## amorphous Ga-Zn oxide (Ga:Zn = 2:1), O atom (bonded to 2 Ga and 1 Zn; 2.80 Å from the defect) at an O vacancy holding two H (charge +2; as one H on metal and a hydroxyl; the missing O was bonded to 2 Ga and 1 Zn; nearest metals Ga at 1.8 Å, Ga at 1.9 Å, Zn at 3.2 Å, Ga at 3.4 Å and Ga at 3.5 Å)
LAK on r²SCAN geometries results
remark: such values missed their lab check; a learned potential made the glass
electric quadrupole coupling constant C_Q of the O-17 nucleus: 3.69 MHz

## α-quartz GeO₂ in P3₁21, S-for-O substitution, charge +1, spin 1/2, about C1 symmetry, nucleus: O with 2 Ge at 1.72 to 1.77 Å, 3.09 Å from the atom with the most spin
DD-PBE0 on HSE06 geometries results
remark: a lower, rearranged state exists
¹⁷O A_iso: 0.49 MHz
anisotropic ¹⁷O hyperfine coupling constant b (A∥ = a + 2b): -2.37 MHz
¹⁷O quadrupolar coupling constant C_Q: -8.01 MHz
net spin within the atom's Voronoi cell: 0.011 electrons

## Si2N2O, recoiling Si atom, sinoite structure, axes c < b < a, bonded to 3 N and 1 O, 200-atom cell at 0 K, kicked about 3° off [010], 31° from pointing at a bonded neighbour, on a line that passes 0.9 Å from the N atom 1.5 Å ahead
r²SCAN molecular dynamics results
remark: not checked against measurements
stored defect energy after relaxation (51.4 eV PKA): 14.33 eV

## wurtzite GaN in P63mc, Pt on Ga's site, charge +1, spin 1, about Cs symmetry, nucleus: N with 3 Ga at 1.95 to 1.96 Å and 1 Pt at 2.11 Å, 2.11 Å from the atom with the most spin
r²SCAN on HSE06 geometries results
remark: the ground state is unsure
quadrupolar coupling constant C_Q for nitrogen-14: 1.37 MHz
net spin within the atom's Voronoi cell: 0.328 electrons

## aqueous [Sn(C3H2O4)2]²⁻, seesaw, singlet, ligand bound by 4 carboxyl O; ligand, in any protonation state: malonate
ωB97M-V/SMD//B3LYP-D4 with 12 explicit outer waters results
total IAO charge on the outer water molecules: -0.53 e

## surface reaction CH₃CH(CH₃)OH_ads → CH₃CH(CH₂)OH_ads + H_ads on Ru(0001) with 9.8 × 10¹⁴ cm⁻² of preadsorbed O, in-plane cell area 1.02 nm²
optB88-vdW//rev-vdW-DF2 results
remark: the same calculation in rev-vdW-DF2 missed its lab check on clean surfaces' barriers; the barrier may be too high, as the path starts above the reactants' lowest state
forward barrier E_a,fwd, referenced to the adsorbed reactant: 1.10 eV
difference in gas-referenced transition-state energy between the covered and clean surfaces (covered − clean): 0.02 eV

## a single Ta adatom on Au(111) under 1.5% of biaxial compression
PBEsol results
remark: not checked against measurements; the adatom is metastable, as it's lower once it enters or rearranges the surface
adatom–substrate atom exchange barrier: 0.224 eV

## baddeleyite-type HfO₂, pair made of a H interstitial and a Ba-for-Hf substitution, charge 0, spin 1/2, about C1 symmetry, nucleus: O with 3 Hf at 2.00 to 2.88 Å, 1 O at 2.04 Å and 1 Ba at 2.44 Å, 2.04 Å from the atom with the most spin
DD-PBE0 on HSE06 geometries results
remark: this charge is never the stable one
¹⁷O A_iso: -64.7 MHz
anisotropic ¹⁷O hyperfine coupling constant b (A∥ = a + 2b): -71.6 MHz
¹⁷O quadrupolar coupling constant C_Q: -6.24 MHz
net spin within the atom's Voronoi cell: 0.423 electrons

## CH3 adsorbed on Si-terminated NbSi2(10-12) precovered with 7.8 CH3 per nm², 1.53 nm² cell
rev-vdW-DF2 results
remark: this method missed its lab check on clean surfaces; the surface itself rearranges; the layer rearranges into a higher form than its reference, and a lower one may exist; may include a further rebuilding of the surface
adsorption energy ΔE_ads (exothermic negative): -1.67 eV
ΔE_ads relative to the clean surface (positive = weaker adsorption): 0.88 eV

## hydroxylated α-Al2O3(0001), with 15.3 bridging OH per nm², reaction O-H* + O-SiHCl2* → (O)2SiHCl* + HCl (later ligand exchange; following O-H* + SiHCl3 → O-SiHCl2* + HCl; the grafted Si is bonded to one O of the surface), 1.37 nm² cell
r²SCAN+rVV10 results
remark: not checked against measurements
ΔE_rxn (separated products, best site found): 0.51 eV

## Ti4 cluster adsorbed on clean NiAl(110), lowest-lying isomer found, unreacted with the support
RPBE results
remark: the same calculation in r2SCAN+rVV10 missed its lab check
island binding energy per atom with respect to well-separated adatoms (> 0 if bound): 0.45 eV
single-atom removal energy, referenced to an isolated adatom on the surface: 0.68 eV
ΔE per atom relative to bulk metal: 0.77 eV
binding energy per atom relative to free atoms (positive = bound): 4.05 eV
ΔE of fission into supported clusters of size 2 and 2: 1.31 eV

## HfO2/SiO2 on Si(001), added O atom (bonded to 2 Si at 1.61 to 1.62 Å with an angle of 152°; 1.4 Å into the amorphous SiO2 from the Si/SiO2 interface at the channel's upper face) at interstitial O (charge 0; 1.4 Å into the amorphous SiO2 from the Si/SiO2 interface at the channel's upper face) in a stack
PBEsol ΔSCF on HSE06 geometries results
remark: atoms' shifts narrowly missed their lab check; one small model of the interface; atoms move off their sites
O 1s core-level shift (CLS) referenced to the mean binding energy within the a-SiO₂ on the channel's upper side in the absence of the defect: -0.25 eV
initial-state effect on the O 1s core-level shift relative to the mean O 1s line of pristine amorphous SiO₂ on the channel's upper face: -0.01 eV
final-state ΔE_B of O 1s relative to the mean line in amorphous SiO₂ on the channel's upper surface without the defect: -0.24 eV

## tetragonal rutile SnO₂, pair made of a Ta-for-Sn substitution and an Al-for-Sn substitution, charge +1, spin 1/2, about Cs symmetry, nucleus: O with 1 Al at 2.03 Å and 2 Sn at 2.21 to 2.25 Å, with the most spin
DD-PBE0 on HSE06 geometries results
¹⁷O A_iso: -52.9 MHz
anisotropic ¹⁷O hyperfine coupling constant b (A∥ = a + 2b): -128 MHz
¹⁷O quadrupolar coupling constant C_Q: -12.9 MHz
net spin within the atom's Voronoi cell: 0.872 electrons

## α-cristobalite SiO₂(101) bearing 2.4 OSiMe3 groups and 2.4 OH groups per nm², reaction O-H* + ZnEt2 → O-ZnEt* + C2H6 (first ligand exchange), in-plane supercell area of 1.63 nm²
transition-state theory on rev-vdW-DF2//r²SCAN+rVV10 results
remark: r2SCAN+rVV10 missed its lab check on barriers
log10 of the rate constant (s⁻¹) for reaction from the adsorbed state at 300 °C: 5.2
log10 of the rate constant (s⁻¹) for reaction from the adsorbed state at 400 °C: 6.2

## Gd in place of Ga at the 180° domain wall on (21-30) in wurtzite GaN, an IDB* with a kink every 2½ cells, whose step moves those kinks, charge 0, one defect per 87 Å² of wall
HSE06 on r²SCAN+rVV10 geometries results
remark: not checked against measurements
E_b to the domain wall (positive if attractive): 0.128 eV
absolute difference in defect energy between the two domains: 0.000 eV

## beta-Si₃N₄, Ta interstitial, N↑ − N↓ equivalent to 2 μB at q = +1 and 1 μB at q = 0
HISS results
remark: such values missed their lab check
E_em^vert (e⁻ capture, initial q = +1): 1.53 eV
E_opt (vertical), electron photoionization to the conduction band from charge 0: 2.83 eV
vertical photoluminescence energy for hole capture at charge 0: 3.80 eV
optical ionization energy (vertical) for hole detrapping from charge +1: 5.09 eV